Simulation summary

PBEsol ΔSCF on r2SCAN geometries predicts that F on C's site next to a vacancy of C in 4H-SiC (space group P63mc) (4H polytype, charge +1, on the C site with 4 Si at 1.89 Å and the C site with 4 Si at 1.88 to 1.90 Å, atom: F with 1 Si at 1.64 Å, part of the defect) (remark: such values missed their lab check, which had only other elements; less sure, as charge may have moved towards the hole) has a core-level F 1s binding-energy shift (relative to F on C's site at charge +1) of -0.80 eV.
r2SCAN ΔSCF on r2SCAN+rVV10 geometries predicts that an F atom (bonded to C; one of 3 alike) of intact adsorbed CF3 on bare Ru(0001) slab (adsorbed at an areal density of 0.99/nm²) (remark: not checked against measurements) has a core-level F 1s binding-energy shift (relative to F bonded to H in gaseous HF, after adding the adsorbate-free surface's work function) of -3.41 eV, an initial-state part of the F 1s shift (relative to F bonded to H in gaseous HF, after adding the adsorbate-free surface's work function) of 1.38 eV and a final-state (screening) part of the F 1s shift (relative to F bonded to H in gaseous HF, after adding the adsorbate-free surface's work function) of -4.79 eV.
PBEsol ΔSCF on r2SCAN+rVV10 geometries predicts that an F atom (bonded to W; F-W 1.82 Å; one of 2 alike) of intact adsorbed WF6 on pristine AlN (10-10) facet (adsorbed at an areal density of 1.08/nm²) (remark: not checked against measurements; partly dissociated, with a bond stretched by over 18%; at best metastable, as a reacted form is lower; less sure, as electrons probably drifted into a level that the hole pulls down) has a core-level F 1s binding-energy shift (relative to F bonded to W in gaseous WF6) of -2.34 eV.
PBEsol ΔSCF on r2SCAN+rVV10 geometries predicts that an F atom (in F4P; bonded to P; F-P 1.55 Å; one of 2 alike) of reacted PF5 (split into F4HOP (with OH from the slab, with no bond to the surface) and F (on Al)) on hydroxylated α-Al2O3(0001), with 15.3 bridging OH per nm² (coverage 0.73 per nm²) (remark: not checked against measurements; other products may be lower) has a core-level F 1s binding-energy shift (relative to F bonded to P in gaseous PF5, the mean over its unlike such atoms) of -2.18 eV.